Calculated properties

Q: What does r²SCAN+rVV10 give for a free-standing (10-10) film of 6 cation layers cut from wurtzite (P63mc) GaN (2×1 cell, bare) (remark: not checked against measurements)?
A: The polar displacement at the film centre normalised to bulk, projected on the bulk polarisation direction is 101 %, the magnitude of the cation off-centring relative to the anions, parallel to the surface, at the centre of the film is 0.644 Å and the absolute value of the out-of-plane polar displacement u_OOP (cations relative to anions, slab centre) is 0.000 Å.